{"compound": "2H-WSe2", "system": "C_W defect", "method": "DD-RSH-CAM", "remark": "a charge may not be stable", "max. stable charge state q [e]": 1, "q_min (lowest stable charge state) [e]": -2}
{"compound": "Pb2ZrTiO6", "space_group": "R3m, #160", "system": "H_O defect, 9b site, 1 Ti and 1 Zr neighbors at an average distance of 2.05 Å", "method": "hybrid DFT (HSE06)", "remark": "this method missed its lab check", "max. stable charge state q [e]": 1}
{"compound": "CaF2", "space_group": "Fm-3m", "system": "W on Ca's site", "method": "hybrid DFT (HSE06)", "remark": "a further charge may be stable; the carriers may be the host's own; a charge may not be stable", "max. stable charge state q [e]": 4}
{"compound": "α-Si3N4", "system": "Pd_Si defect, Wyckoff position 6c, coordinated by 4 N at an average distance of 1.74 Å", "method": "DD-RSH-CAM", "remark": "a charge may not be stable; the carriers may be the host's own", "max. stable charge state q [e]": 2}
{"compound": "tetragonal rutile SnO2", "system": "Ba_Sn defect", "method": "r²SCAN with HSE06 band edges", "max. stable charge state q [e]": 2, "q_min (lowest stable charge state) [e]": -2}
{"compound": "PbZrO3", "space_group": "Pbam, #55", "system": "Al_Pb defect, 4h lattice site, first shell of 8 O atoms, mean neighbour separation 2.73 Å", "method": "r²SCAN with HSE06 band edges", "remark": "a further charge may be stable; this method missed its lab check", "max. stable charge state q [e]": 1, "q_min (lowest stable charge state) [e]": 0.00}
{"compound": "rhombohedral LaAlO3", "space_group": "R-3c", "system": "Sb on La's site", "method": "DD-RSH-CAM", "remark": "a further charge may be stable", "max. stable charge state q [e]": 2, "q_min (lowest stable charge state) [e]": 0.00}
{"compound": "zinc-blende BP", "space_group": "F-43m, #216", "system": "Cr_B defect", "method": "DD-RSH-CAM", "remark": "this method missed its lab check", "max. stable charge state q [e]": 1, "q_min (lowest stable charge state) [e]": -1}
{"compound": "Si2ON2", "space_group": "Cmc21", "system": "Ce on Si's site", "method": "hybrid DFT (HSE06)", "remark": "a further charge may be stable; not checked against measurements", "max. stable charge state q [e]": 1, "q_min (lowest stable charge state) [e]": -3}
{"compound": "ZrO2", "space_group": "Pca21", "system": "interstitial Ar", "method": "r²SCAN with HSE06 band edges", "remark": "the carriers may be the host's own; a lower state may be missing; a charge may not be stable", "max. stable charge state q [e]": 4}
{"compound": "trigonal YOF", "system": "Cu_i defect", "method": "r²SCAN with HSE06 band edges", "remark": "a lower state may be missing; the carriers may be the host's own; a charge may not be stable; a further charge may be stable", "max. stable charge state q [e]": 3}
{"compound": "macedonite (PbTiO3)", "system": "Cu_Pb defect", "method": "r²SCAN with HSE06 band edges", "remark": "this method missed its lab check", "max. stable charge state q [e]": 1, "q_min (lowest stable charge state) [e]": -1}
{"compound": "ZnTe", "system": "Fe_Zn defect", "method": "r²SCAN+rVV10 with HSE06 band edges", "remark": "this method missed its lab check", "max. stable charge state q [e]": 1, "q_min (lowest stable charge state) [e]": -1}
{"compound": "GaSb", "system": "C_Sb defect", "method": "hybrid DFT (HSE06)", "remark": "not checked against measurements", "max. stable charge state q [e]": 0.00, "q_min (lowest stable charge state) [e]": -1}
{"compound": "orthorhombic Ta3N5", "system": "Hf_Ta defect, Wyckoff position 4c, coordinated by 6 N at an average distance of 2.08 Å", "method": "r²SCAN with HSE06 band edges", "remark": "this method missed its lab check", "max. stable charge state q [e]": 3, "q_min (lowest stable charge state) [e]": -1}
{"compound": "ordered Ge0.25Si0.75", "space_group": "P-4m2, #115", "system": "As_Ge defect, alloy with an ordered atomic arrangement", "method": "DD-RSH-CAM", "remark": "a further charge may be stable; this method missed its lab check", "max. stable charge state q [e]": 1, "q_min (lowest stable charge state) [e]": 0.00}